Calculated properties

[transition-state theory on optB88-vdW//r2SCAN+rVV10 (no better than guessing on published processes)] bare Ru(0001) surface relative to amorphous SiO2 with 4.1 OH nm⁻², initial uptake of bis(ethylcyclopentadienyl)ruthenium after the inhibitor butanoic acid (100 Pa; a full layer wherever it stays), under 10 Pa of precursor (remark: r2SCAN+rVV10 missed its lab check on sticking probabilities; first steps on ideal surfaces, not a film's selectivity; one patch of a glass that a learned potential made; the slab has a lower form; this approach missed its lab check on selectivity; uptake on Ru(0001) is rough; uptake on SiO2 is rough): log10 of the uptake rate ratio of Ru(0001) to SiO2 at 150 °C = -7.7